DFT results

Compound; Space group; System; Functional; Result
orthorhombic Mo2ReSe8W; Pmm2, #25; under biaxial strain of +1% in the (010) plane; PBE+D3(BJ); "longest center-to-vertex distance in the W coordination polyhedron 2.535 Å; lattice strain Δd/d0 of the (010) planes -0.525 %"
orthorhombic MoSi6W2; C222, #21; -; PBEsol; longest center-to-vertex distance in the W coordination polyhedron 2.662 Å
orthorhombic ordered W0.5Mo0.5O3; Imma, #74; under biaxial strain of +1.5% in the (001) plane; r²SCAN; "longest center-to-vertex distance in the W coordination polyhedron 1.921 Å; lattice strain Δd/d0 of the (001) planes -1.380 %"